Q: What does r²SCAN on PBEsol geometries give for site-exchange disorder in tetragonal TaAl3 [I4/mmm] (D0₂₂ long-range order S = 0.00, where S = 1 is the ordered compound and S = 0 the random solid solution) (remark: a cell changed shape, which a film might not allow)?
A: The rough proportion of the projected density of states (PDOS) at the Fermi energy due to tantalum is 79 % and the rough proportion of the projected density of states (PDOS) at the Fermi energy due to aluminum is 22 %.